compound & space group & theory & remark & formation energy [eV per atom] \\
\hline
CMo$_2$Pt & #164 & GGA-PBEsol & - & -0.20 \\
Cd$_2$Cs$_2$Cu$_2$SSe$_3$ & #8 & r²SCAN & - & -0.85 \\
CeH2P2O6 & P-3m1 & LDA & doubtful: it includes the strain energy of another functional's geometry & -2.29 \\
Hf$_2$Pt$_2$S$_3$Se$_5$ & #8 & optB88-vdW & doubtful: it includes the strain energy of another functional's geometry & -0.91 \\
Ba4SSe3 & Pmmm & PET-MAD-S 1.6 (machine-learned potential) & - & -2.43 \\
MnSiTa$_4$ & #124 & SevenNet-l3i5 (machine-learned potential) & - & -0.31 \\
Ga$_4$Mg$_3$Zn & #71 & r²SCAN & - & -0.05 \\
Rh3Sn & Pm-3m & HSE & doubtful: it includes the strain energy of another functional's geometry & -0.41 \\
CrW & #221 & r²SCAN & - & 0.14 \\
Zr5Se4 & I4/m & GGA-PBEsol & - & -1.23 \\
Ag$_3$AuBi$_4$Cs$_8$ & #12 & r²SCAN & - & -0.46 \\
Al$_4$OsRu & #26 & PET-OMat-S (machine-learned potential) & - & -0.54 \\